{"compound": "MgCdCu2O4", "space_group": "R3m", "method": "GGA-PBEsol", "mass per unit volume [g cm⁻³]": 5.483, "average nearest-neighbor distance ⟨dNN⟩ [Å]": 1.979, "cell length a [Å]": 3.260, "c-axis length [Å]": 32.36, "mean bond length between the Cu site and its 4 nearest neighbours [Å]": 1.954}